First-principles data

Formula, Symmetry, Functional, Result, experiment
Re3Ta, P4/nmm, r²SCAN, volumetric mass density 19.80 g/cm3; average nearest-neighbour interatomic distance 2.695 Å; unit cell dimension a 3.134 Å; lattice constant c 12.63 Å; avg. 1NN shell distance (Re site) 2.803 Å, Re3Ta (I-43m): density 19.3 g/cm³ (approximate)
O6SSiSr, P312, r²SCAN, volumetric mass density 4.064 g/cm3; average nearest-neighbour interatomic distance 1.777 Å; unit cell dimension a 4.598 Å; lattice constant c 5.440 Å; average distance from the Si site to its 6 nearest neighbors 1.774 Å, -